Computed values

[r²SCAN+rVV10] polar orthorhombic (Pca21) ZrO2 with Al on 6.25% of the cation sites and Ta on 6.25% of the cation sites, (001) film at 0% biaxial strain, one quasi-random Zr28Al2Ta2O64 cell, uniform polarization reversal with oxygen crossing the cation planes, through Pbcm: mean travel of the anions relative to the cations = 0.776 Å, effective charge of an anion over its travel = -2.02 e
[r²SCAN on HSE06 geometries] 4H-SiC in P63mc, B on Si's site next to Ge on Si's site, 4H polytype, charge 0, spin 1/2, on the hexagonal site of Si and the hexagonal site of Si, about C1 symmetry, nucleus: Ge with 4 C at 1.96 to 1.98 Å, part of the defect, 3.66 Å from the atom with the most spin (remark: the isotropic part lacks core polarization): isotropic ⁷³Ge hyperfine coupling a = 1.09 MHz, axial ⁷³Ge hyperfine coupling b (A∥ = a + 2b) = -0.05 MHz
[r²SCAN] amorphous Ga-Zn oxide (Ga:Zn = 1:2), Zn atom (bonded to 4 O; 3.92 Å from the defect) at an O vacancy holding one H (charge -1; as H on metal; the missing O was bonded to 1 Ga and 3 Zn; nearest metals Zn at 1.8 Å, Zn at 1.9 Å, Ga at 2.3 Å, Zn at 2.4 Å and Zn at 3.3 Å) (remark: not checked against measurements; a learned potential made the glass; metals trap two of the electrons, and in HSE06 such forms are almost never as stable as charge +1; includes a lasting rearrangement of the glass; without the cell's charged background, about 0.2 eV higher per unit of positive charge; with the core hole its sign may differ): initial-state Zn 1s binding-energy shift (relative to its element's mean in the defect-free film) = 0.15 eV, initial-state Zn 1s binding-energy shift (relative to the same atom without the defect) = -0.32 eV
[r²SCAN on r²SCAN+rVV10 geometries] bare Rh(111), surface Rh atom (bonded to 9 Rh, and to I of the adsorbate; 0.1 Å above the adsorbate-free surface's top heavy atom; one of 3 alike) beside intact adsorbed HI, coverage 1.01 per nm² (remark: at best metastable, as a reacted form is lower): Bader charge of Rh (ground state) = -0.07 e, Bader charge of Rh (with the core hole, counting its charge) = -0.16 e, range of the initial-state Rh 3d5/2 shifts over the like atoms (highest less lowest) = 0.16 eV
[HSE06] rutile SnO2, point defect Ti_Sn, total magnetic moment 1 μB for q = +1 and 0 μB for q = 0 (remark: from an extrapolated curve; such barriers missed their lab check, and real ones can be far lower): Marcus capture barrier (electron capture at charge +1) = 0.41 eV, classical capture barrier from the configuration-coordinate curves (hole capture at charge 0) = 0.17 eV, Marcus capture barrier (hole capture at charge 0) = 0.17 eV
[PBE0-D3(BJ)//ωB97X-D3(BJ)] the gas-phase protolysis Ir(cod)Cp + HCOOH → Ir(HCOO)(cod) + CpH, cod: 1,5-cyclooctadiene (remark: the same calculation in ωB97M-V missed its lab check on activation energies; the saddle lies below the separated products; part of the path wasn't followed, so the barrier may be higher): activation enthalpy at 298 K (from separated reactants, singlet path) = 90.0 kJ/mol
[PBEsol] aluminum-doped tetragonal ZrO2 (space group P42/nmc) with Al on 12.5% of its cation sites and compensating vacancies on 3.12% of its O sites, epitaxially strained to the (111) plane of the polar phase at 0% biaxial strain, in its own lowest-energy orientation, single Zr28Al4O62 SQS (remark: the same calculation in r2SCAN+rVV10 missed its lab check; the tetragonal cell is distorted, and is tetragonal only on average): mean static permittivity (at fixed strain) = 29.2, static permittivity normal to the film (at fixed strain, with its fourfold axis at about 55° to the film's normal) = 25.5, lowest principal static permittivity (at fixed strain) = 22.8, middle principal static permittivity (at fixed strain) = 30.4, highest principal static permittivity (at fixed strain) = 34.5
[RPBE] diffusion of the interstitial N along the (131) twin boundary in C54 TiSi2, with a the shortest axis and c the longest (remark: not checked against measurements): segregation energy from the same defect in bulk TiSi2 (negative if bound) = -0.97 eV
[HSE06 (partly with r²SCAN force constants) + T-matrix] wurtzite BeO, point defect Cr_Be, -1 charge state with 5 unpaired e⁻ (remark: not checked against measurements; the defect's scattering is probably a little low; a charged defect's resonance can depend on the cell's size; leaves out scattering by the defect's spin or reorientation): lowest resonant phonon-scattering frequency (sharp or broad, from the scattering phase shifts) = 3.9 THz
[DD-r²SCAN] diamond (C), S_C-B_C complex, lowest-energy structure taken separately for each charge: lowest principal value of the elastic dipole (positive if it expands the crystal) (charge 0) = 19.1 eV, middle principal value of the elastic dipole (positive if it expands the crystal) (charge 0) = 26.3 eV, highest principal value of the elastic dipole (positive if it expands the crystal) (charge 0) = 37.8 eV
[r²SCAN on HSE06 geometries] monoclinic HfO2 in P21/c, no. 14, Nb_Hf-Al_Hf complex, charge -1, spin 1/2, about C1 symmetry, nucleus: O with 1 Nb at 2.03 Å and 2 Hf at 2.08 to 2.10 Å, 2.03 Å from the atom with the most spin: quadrupole coupling eQVzz/h of ¹⁷O = 2.50 MHz, net spin on the atom (in its Voronoi cell) = 0.035 electrons
[RPBE] diffusion of the O interstitial or interstitialcy along the Σ11 (113)[1-10] symmetric tilt grain boundary in rock-salt TiN (remark: not checked against measurements): migration barrier (along [1-10]) = 1.37 eV, migration barrier (along [33-2]) = 2.89 eV, migration barrier in the easiest direction minus the bulk's = 0.49 eV, migration barrier in the easiest direction minus the bulk's, plus the segregation energy = -5.36 eV